Calculated properties

Q: What does DFT (r2SCAN) give for K2NbSbO6 (Fm-3m, cubic)?
A: The lowest optical phonon at the zone centre (negative if imaginary) is 156.5 cm⁻¹, the mean lattice thermal conductivity at 300 K is 19.77 W/(m K) and the mean lattice thermal conductivity at 300 K with a single isotope of each element is 20.00 W/(m K).

Task: estimate the DFT-PBEsol result for frankdicksonite (barium fluoride) (biaxially strained by +1.6% in the (110) plane, cell otherwise fixed).
Answer: lowest optical phonon at the zone centre (negative if imaginary) 161.9 cm⁻¹

Q: What does DFT-PBEsol give for Ti4SiCN2 (Pmm2, orthorhombic)?
A: The lowest optical phonon at the zone centre (negative if imaginary) is 135.5 cm⁻¹.

Task: estimate the hybrid DFT (HSE06) result for NbAu2 (P6/mmm, hexagonal) (4 GPa).
Answer: lowest optical phonon at the zone centre (negative if imaginary) 55.90 cm⁻¹

Q: What does vdW-DF-cx give for indium disilicate (C2/m, monoclinic) (uniaxially strained by +2% along [001])?
A: The lowest optical phonon at the zone centre (negative if imaginary) is 100.2 cm⁻¹.

Q: What does DFT-PBEsol give for Zr2RuSi2 (Immm)?
A: The lowest optical phonon at the zone centre (negative if imaginary) is 148.6 cm⁻¹, the electron-phonon coupling constant λ is 0.376 and the electrons' mean free path at 300 K is 4.869 nm.

Q: What does DFT-PBEsol give for MgAlIn2 (I-4m2) (-3% biaxial strain in the (001) plane)?
A: The lowest optical phonon at the zone centre (negative if imaginary) is 76.05 cm⁻¹.

Task: estimate the DFT-PBEsol result for NbV4W (F-43m).
Answer: lowest optical phonon at the zone centre (negative if imaginary) 163.8 cm⁻¹

Q: What does DFT (r2SCAN) give for FrNS3 (R3m)?
A: The lowest optical phonon at the zone centre (negative if imaginary) is 55.78 cm⁻¹.

Q: What does r2SCAN+D3(BJ) give for KBrF2 (P63/mmc)?
A: The lowest optical phonon at the zone centre (negative if imaginary) is -27.86 cm⁻¹, the mean electronic relative permittivity is 2.178, the long-wavelength refractive index (mean over directions) is 1.476 and the birefringence (extraordinary less ordinary index) is 0.223.

Q: What does HSEsol give for ScNb2B6 (P6/mmm)?
A: The lowest optical phonon at the zone centre (negative if imaginary) is 246.4 cm⁻¹.

Q: What does DFT-PBEsol give for ScAl2CNO (R-3m, rhombohedral) (uniaxially strained by +3% along [11-20])?
A: The lowest optical phonon at the zone centre (negative if imaginary) is 111.3 cm⁻¹.